Calculated properties

Formula & Symmetry & Case & Functional & Remark & Result & measured \\
\hline
TiSnS2Te2 & P3m1 & - & r²SCAN & - & electronic density of states near the Fermi level (within about 0.2 eV) 0.227 states/eV per atom & - \\
BeCdGe2As4 & I-4 & - & HISS & - & theoretical electronic band gap 1.38 eV & - \\
Nb2V3Al & R-3m & - & r2SCAN+SOC & - & ΔE_f -0.16 eV per atom & - \\
CsPbInCl6 & P312 & -1.6% uniaxial strain along [11-20] & r2SCAN+rVV10 & - & volume 35.8 Å^3/atom & - \\
In3TeS2 & C2/m & - & rVV10 & - & ΔE_f -0.50 eV per atom & - \\
white tin (tin) & - & +1% uniaxial strain along [001] & r2SCAN-L & - & electronic density of states near the Fermi level (within about 0.2 eV) 0.485 states/eV per atom; average v_F 12.07 10⁵ m/s; strain energy per atom 0.466 meV per atom; uniaxial stress σ (positive in tension) 0.540 GPa & - \\
SrIn2P2 & R-3m & - & PET-OMat-S (machine-learned potential) & without LO-TO splitting & highest Γ-point phonon frequency 269 1/cm & - \\
Cu2CdSnSSe3 & Cm & - & r²SCAN & - & minimum optical phonon frequency ω_min at the Γ point (imaginary modes negative) 50.34 1/cm & - \\
Cd2ScGe & P4/mmm & - & GGA-PBEsol & - & ab-plane ρ × λ 12.07 10⁻¹⁶ Ω m²; c-axis resistivity scaling figure of merit (ρ_0λ) 14.87 10⁻¹⁶ Ω m²; VRH Poisson's ratio 0.291; polycrystalline P-wave velocity 4.221 km/s; polycrystalline transverse sound velocity 2.291 km/s; Debye temperature Θ_D from the average sound velocity 283.6 K & - \\
Ba2Cd2Cu4ZnHg & C222 & - & PET-MAD-S 1.6 (machine-learned potential) & - & polycrystalline transverse sound velocity 1.456 km/s; Debye temperature Θ_D from the average sound velocity 173.6 K & - \\
Ga3NAs2 & P3m1 & - & GGA-PBEsol & - & minimum optical phonon frequency ω_min at the Γ point (imaginary modes negative) 40.12 1/cm & - \\
Ca2CuNiGe2 & P-4m2 & - & r2SCAN+rVV10 & - & electronic density of states near the Fermi level (within about 0.2 eV) 0.546 states/eV per atom & - \\
ordered GaP0.2As0.8 & I-4 & - & GGA-PBEsol & - & volume 22.1 Å^3/atom & - \\
AgAlSe2 & P-4m2 & -1.5% biaxial strain in the (001) plane & HSE06 & - & theoretical electronic band gap 1.90 eV & unstrained AgAlSe2 (chalcopyrite, I-42d): band gap = 2.55 eV \\
ZnTaPt2 & Pmm2 & - & HSE06 & doubtful: it includes the strain energy of another functional's geometry & ΔE_f -0.66 eV per atom & - \\
CrMoSi3C5 & R3m & - & LDA & doubtful: it includes the strain energy of another functional's geometry & ΔE_f 0.21 eV per atom & - \\
palladium diselenide & P21/c & +1% biaxial strain in the (001) plane & optB88-vdW & - & minimum optical phonon frequency ω_min at the Γ point (imaginary modes negative) 57.04 1/cm & - \\
KSnH & Ama2 & -2% biaxial strain in the (001) plane & HSE06 & without LO-TO splitting & highest Γ-point phonon frequency 1550 1/cm & - \\
LaSc2Zn & P4mm & - & GGA-PBEsol & - & minimum optical phonon frequency ω_min at the Γ point (imaginary modes negative) 87.30 1/cm; basal-plane resistivity due to electron-phonon scattering at 300 K 77.08 μΩ cm; ρ_ph(300 K) along c 160.0 μΩ cm; dimensionless electron–phonon coupling λ_el-ph 0.629; mean free path of electrons at 300 K 1.802 nm & - \\
Ca2Al3GaTe8 & Pm & - & HSE06 & - & theoretical minimum direct band gap 1.956 eV & - \\
Al3BP3As & Pmm2 & - & LDA & doubtful & electron effective mass 0.31 mₑ & - \\
Ga3Sb3Te4Se2 & P-1 & - & r²SCAN & - & cell parameter a 7.418 Å; lattice constant b 7.421 Å; unit-cell edge length c 7.450 Å; ρ 6.161 g/cc; ⟨d_NN⟩ 2.944 Å; shortest Se nearest-neighbour distance 2.858 Å & - \\
Ta2WVC4 & Amm2 & - & r2SCAN+SOC & - & ΔE_f -0.22 eV per atom & - \\
ScInAl2N4 & Cm & - & GGA-PBEsol & doubtful & harmonic average of the effective mass of holes over crystal directions 0.688 mₑ & - \\